At the transition-state theory on HSE06-D3(BJ)//r2SCAN+rVV10 level, the reaction F* + H* → HF(g) (recombinative desorption) at an atom of a step's edge and a top atom bonded to it (C-F and Si-H) on otherwise H-covered 4H-SiC(0001) with bilayer steps (2.62 nm² cell) (remark: r2SCAN+rVV10 missed its lab check on barriers) shows a log10 of the rate constant in s⁻¹ at 1100 °C of 1.8, a log10 of the rate constant in s⁻¹ at 1350 °C of 3.7 and a log10 of the rate constant in s⁻¹ at 1600 °C of 5.1. According to RPBE, a single Ru adatom on a pseudomorphic Ru monolayer on Ir(111) (remark: not checked against measurements; the added element's arrangement is assumed) has an Ea for hopping along the fast-diffusion direction of 0.519 eV. At the r²SCAN level, polar orthorhombic (Pca21) HfO2 with Mo on 6.25% of the cation sites and compensating vacancies on 3.12% of the cation sites (stress-free, one quasi-random Hf29Mo2O64 cell, single domain, axis 1 the long one and 3 along the polarization as counted from fluorite) (remark: not checked against measurements) shows a stiffness coefficient C44 of 80 GPa, a stiffness coefficient C55 of 77 GPa and a stiffness coefficient C66 of 117 GPa. According to a collision-limit estimate on PBE0-D3(BJ), the gas-phase reaction AlH3(py) → AlH3 + pyridine (py: pyridine) (remark: not checked against measurements) has an upper-bound log10 k(p→∞) at 200 °C, with k in s⁻¹ of 2.3, an upper-bound log10 k(p→∞) at 300 °C, with k in s⁻¹ of 4.8 and an upper-bound log10 k(p→∞) at 400 °C, with k in s⁻¹ of 6.5. At the transition-state theory on r2SCAN+rVV10 level, methoxo(methyl)bis(methylcyclopentadienyl)hafnium adsorbed on a full inhibitor layer of acetylacetone (enol) (bound by Hacac + NH2* → C5H7O2* + NH3; 3.4 per nm²), less one molecule per cell, on a-Si3N4 with an areal density of 4.3 per nm² for NH2 and 4.3 per nm² for NH (1.16 nm² cell, gas at 10 Pa) (remark: not checked against measurements; one patch of a glass that a learned potential made; the slab has a lower form; with estimated vibrations) shows a base-10 logarithm of the equilibrium fractional coverage of the intact adsorbate at 250 °C, without reactions of -7.0. According to transition-state theory on ωB97M-V//r2SCAN+rVV10, the ligand transfer O* + COF2 → O-COF* + F*, which hands F to a top Hf atom (originally bonded to 5 O) on clean amorphous HfO2 surface (1.19 nm² cell) (remark: not checked against measurements; one patch of a glass that a learned potential made) has a log10 of the rate coefficient in s⁻¹ for crossing the activation barrier from the adsorbed state, 150 °C of 11.7, a log10 of the rate coefficient in s⁻¹ for crossing the activation barrier from the adsorbed state, 250 °C of 11.8 and a log10 of the rate coefficient in s⁻¹ for crossing the activation barrier from the adsorbed state, 350 °C of 11.9. At the PBE0-D3(BJ)/SMD//B3LYP-D4 level, the aqueous cleavage of the P-O bond of [PH(O)2-OCH2CH3]⁻ by acid hydrolysis with H3O⁺ (3 further explicit waters, etchant at 1 mol/L, direct path with no adduct) (remark: this method missed its lab check) shows a Gibbs energy change ΔG for forming the prereaction complex from the separated reactants at 25 °C of -7.9 kJ mol⁻¹, a ΔG‡ relative to separated reactants (P-O forming, P-O breaking, 2 H transfers, 25 °C) of 105.2 kJ mol⁻¹ and a relative free energy of the product complex (PC) at 25 °C, with the sum of the isolated reactants set to zero of -20.0 kJ mol⁻¹. According to r²SCAN, silicon dangling bond with two Si neighbors and one O neighbor, near the interface between Si(001) and SiO2 (1.2 Å into the Si from interface 1, total charge 0, reaction: Si• + H2O → Si-OH + H) (remark: one path at one site in one model; the released atom ends up bonded, not free; an end point may not be fully relaxed; not checked against measurements) has a final-state energy relative to the isolated neutral dangling bond and gas-phase H2O of -1.07 eV.